- hafnon (hafnium orthosilicate), substitutional vanadium on the hafnium site, charge 0, spin 1/2, about D2d symmetry, nucleus: O with 1 Si at 1.63 Å, 1 Hf at 2.11 Å and 1 V at 2.17 Å, 2.17 Å from the atom with the most spin, mean of 4 alike: HSE06 principal component of A(¹⁷O) with the smallest absolute value 2.13 MHz, ¹⁷O principal hyperfine coupling constant (middle by magnitude) 2.97 MHz, ¹⁷O HFC principal value Aii (greatest in magnitude) 14.0 MHz, core correction A1c to the ¹⁷O Fermi-contact hyperfine coupling -3.60 MHz
- amorphous phase of In-Ga-Zn-O with 2:1:1 cation stoichiometry, O atom (bonded to 2 In and 1 Ga; to 3 In and 1 Ga without the defect; 3.26 Å from the defect) at an O vacancy holding one H (charge -1; as H on metal; the missing O was bonded to 1 In, 2 Ga and 1 Zn; nearest metals Ga at 1.6 Å, Ga at 1.6 Å, Zn at 2.1 Å, In at 2.1 Å and In at 3.7 Å): r2SCAN (remark: such values missed their lab check; a learned potential made the glass; it may ionize in a larger cell; metals trap two of the electrons, and in HSE06 such forms are almost never as stable as charge +1) oxygen-17 quadrupolar coupling C_Q 3.81 MHz, asymmetry parameter η of the electric field gradient tensor 0.81
- SiO2(101) (α-cristobalite, 4.9 single silanols/nm²), band of the bend of OH bonded to Hf and Si (mixed with the Si-O stretch of OH bonded to Si; bend of OH bonded to Si; the higher in wavenumber of 2 such; 2 modes per cell) at the reacting site before the step Hf-O-H* + AlMe3 → Hf-O-AlMe2* + CH4 (earlier: HfCl4 binds at O-H and loses Cl as HCl, then H2O replaces the grafted group's Cl with OH, releasing HCl (three times)), 1.6 nm² cell: r²SCAN+rVV10 (remark: not checked against measurements) integrated IR absorption intensity per cell, polarised along the surface normal 17 km/mol
- CH2NH(a) → CHNH(a) + H(a) on RuAl(110)-Al/Ru: optB88-vdW//rev-vdW-DF2 (remark: not checked against measurements) reaction energy for separately adsorbed reactants and products -0.51 eV